Calculated properties

NbRu7 (space group Fmm2) by DFT-PBEsol -> bulk modulus 320 GPa
C2GeTa2Zr5 (space group I4/mmm, tetragonal) by PET-MAD-S 1.6 (machine-learned potential) -> bulk modulus 142 GPa
B4YZr (space group P6/mmm, hexagonal), superlattice with 1/1 periodicity by hybrid DFT (HSE06) -> bulk modulus 208 GPa
CdPbSe4Sn2 (space group P2/m, monoclinic) by DFT-PBEsol -> bulk modulus 58 GPa
Cd2SeTe2Zn (space group Cmc21, orthorhombic) by PET-MAD-S 1.6 (machine-learned potential) -> bulk modulus 44 GPa
Pd5In (space group R32) by hybrid DFT (HSE06) -> bulk modulus 159 GPa
Ga2AlP2As (space group I-4m2) by DFT (LDA) -> bulk modulus 86 GPa
Sc3Se2S (space group Cmcm) by DFT-PBEsol -> bulk modulus 95 GPa